First-principles data

| crystal | symmetry | functional | transport spin polarization [%] |
|---|---|---|---|
| K4NaNp3O8 | R-3m | r2SCAN+U | 100 |
| Sr6RuIr2O12 | C2/m | DFT (r2SCAN) | -96 |
| RbFeZrS3 | Cmcm | DFT (r2SCAN) | -100 |
| BaNbV2O8 | P-3m1 | r2SCAN+U | 100 |